## hydrogenated amorphous silicon carbide (SiC:H) with 42% H (modelled as Si40C44H60), reaction Si-C + HF → Si-F + H-C of one molecule with one Si-C bond, at one 1.95 Å bond picked as typical, with the attacked Si bonded to 1 H and 3 C, and the leaving C to 4 Si at angles of 108°, 109° and 110° to the bond
PBE0-D3(BJ) on r²SCAN+rVV10 geometries results
remark: the glass is a bond-switching model
calculated supercell bandgap at the Γ point prior to insertion of the molecule: 4.47 eV
calculated zone-centre energy gap of the cell before the neighbouring molecule reacts: 4.46 eV
calculated Γ-point electronic gap of the cell in the reaction's final state: 4.46 eV

## porous low-k organosilicate glass (SiCOH) with two methyl groups per three Si atoms (simulated as Si$_{27}$C$_{18}$O$_{45}$H$_{54}$), reaction Si-CH3 + HCl → Si-Cl + CH4 of one molecule with one Si-CH3 bond, one representative site, d(Si–C) = 1.84 Å, attacked Si bound to 3 O + 1 C, leaving C to 3 H + 1 Si, ∠Si–C–X = 111°, 111°, 112°
PBE0-D3(BJ) on r²SCAN+rVV10 geometries results
remark: the glass is a bond-switching model
calculated supercell bandgap at the Γ point prior to insertion of the molecule: 7.70 eV
calculated zone-centre energy gap of the cell before the neighbouring molecule reacts: 7.73 eV
calculated E$_g$(Γ) at the transition state: 6.38 eV
calculated Γ-point electronic gap of the cell in the reaction's final state: 7.73 eV

## amorphous SiBCN with 8% H (modelled as Si28B24N54C8H10), reaction B-C + H2O → B-OH + H-C of one molecule with one B-C bond, at one 1.61 Å bond picked as typical, with the attacked B bonded to 2 N and 1 C, and the leaving C to 1 B and 3 Si at angles of 102°, 110° and 132° to the bond
r²SCAN+rVV10 results
remark: the glass is a bond-switching model; this glass's gap and easiest reactions may be those of defects
calculated supercell bandgap at the Γ point prior to insertion of the molecule: 2.74 eV
calculated zone-centre energy gap of the cell before the neighbouring molecule reacts: 2.74 eV
calculated Γ-point electronic gap of the cell in the reaction's final state: 2.74 eV

## Hf$_2$Si$_2$O$_5$N$_2$ in the amorphous state, reaction Si-N + H2O → Si-OH + H-N of one molecule with one Si-N bond, attack at Si bearing 2 O and 2 N, one 1.7 Å bond chosen as representative, leaving N attached to 3 Si with its other bonds 122° and 123° from it
PBE0-D3(BJ) on r²SCAN+rVV10 geometries results
remark: a learned potential made the glass; the highest of 2 saddles; the attacked bond doesn't fully break; a higher saddle may lie on the way
calculated E$_g$(Γ) at the transition state: 4.87 eV